Computed values

The (010) surface of SnS (space group Pnma) (6.0 Å film) was studied in PET-OMat-S (machine-learned potential), where its surface energy equals 0.41 J/m2.
Within DFT-PBEsol, V substituting for Sc in NiAs-type ScTe (space group P63/mmc) (under +1% of biaxial strain in the (0001) plane, 1 in 18) is found to have a substitution energy of 2.32 eV.
Within DFT-PBEsol, a neutral indium vacancy defect (next to 2 As and 2 P) in In3Ga3PAs5 (space group Pmm2) (24-atom cell, from the pure elements) (remark: doubtful) is found to have a defect formation energy of 3.19 eV.
Within DFT-PBE, Cu substituting for Mg in CdMg2O3 (space group I-4m2) (25% Cu) is found to have a lattice constant a of 3.494 Å, a lattice constant c of 13.29 Å, a mean distance from the doped site to its 4 nearest neighbours of 2.008 Å and a change in volume per atom of -1.073 %.
Within r2SCAN+rVV10, a neutral bismuth-on-antimony antisite defect in a sheet of BiSbTe3 (20-atom cell) is found to have an ionization energy of 5.36 eV.
Within DFT-PBEsol, the (010) surface of CoNiGeSi (space group Pmn21) (15.8 Å film) is found to have a surface energy of 2.43 J/m2.
Within DFT-PBE, GeSi2O6 (space group C2) is found to have a volume of 13.6 Å³/atom.
Within DFT-PBEsol, K2Li2HfTiN4 (space group I-42m) is found to have a static permittivity of 11.6.
Within DFT-r2SCAN, ordered PbS0.5Te0.5(11-20) (space group R-3m) (4.4 Å film) is found to have a surface energy of 0.20 J/m2.
Within DFT-PBE, Na3SbSe2S2 (space group Fmm2) is found to have a bulk modulus of 17 GPa.
Within PBE+D3, the gallium lutetium indium oxide GaLu2InO6 (space group R3) is found to have an energy of formation of -2.61 eV/atom.
FeCoMnNi intermetallic (space group P4mm) was studied in DFT-PBE, where its lattice constant a equals 2.888 Å, its lattice constant c equals 5.704 Å, its density equals 7.973 g/cm³, its mean distance to the nearest neighbour equals 2.475 Å and its shortest distance between two atoms equals 2.451 Å.
rocksalt hafnium(IV) carbide(110) (13.0 Å film) was studied in DFT-r2SCAN, where its work function equals 3.59 eV. In experiments on HfC (Fm-3m), the work function is 3.47 eV (298 K).
Within vdW-DF-C09, a neutral palladium vacancy defect (6-fold site) in potassium palladium oxide KPd2O3 (space group R-3m) (24-atom cell) (remark: doubtful: the moment doesn't fit the electron count, so bands are partly filled on this k-mesh) is found to have a net spin moment of the cell of 1.394 μB and a largest spin moment on one atom of 0.206 μB.
the niobium molybdenum oxide NbMoO4 (space group P21/c) was studied in PET-OMat-S (machine-learned potential), where its bulk modulus equals 216 GPa.
Within revTPSS, neutral oxygen in an interstitial position in Ta6CN2 (space group P312) (27-atom cell, from the pure elements) (remark: doubtful: it includes the strain energy of another functional's geometry) is found to have a defect formation energy of -1.35 eV.